hexagonal AlDyNi [P-62m, no. 189] / DFT-r2SCAN / calculated density 7.71 g/cm³ / energy relative to the most stable decomposition products 7 meV/atom / DOS at the Fermi level 0.77 per eV per atom
orthorhombic Ac2GaRu [Amm2, no. 38] / r2SCAN+rVV10 / calculated density 9.32 g/cm³ / energy relative to the most stable decomposition products 33 meV/atom / cohesion energy 4.69 eV per atom / DOS at the Fermi level 0.85 per eV per atom